{"formula": "clean tungsten (110) versus OH-terminated amorphous SiO2 (4.1 OH/nm²)", "case": "initial uptake of (cyclopentadienyl)tris(dimethylamido)hafnium after the inhibitor 3-hexyne (100 Pa; a layer with a one-molecule gap in each cell wherever it stays), precursor at 10 Pa", "xc": "transition-state theory on r2SCAN+rVV10 (no better than guessing on published processes)", "remark": "this method missed its lab check on sticking probabilities; first steps on ideal surfaces, not a film's selectivity; one patch of a glass that a learned potential made; the slab has a lower form; this approach missed its lab check on selectivity; uptake on W(110) is rough", "log10 of the uptake rate on W(110) over that on SiO2 (150 °C)": -6.7, "log10 of the uptake rate on W(110) over that on SiO2 (250 °C)": -7.5, "log10 of the uptake rate on W(110) over that on SiO2 (350 °C)": -8.0}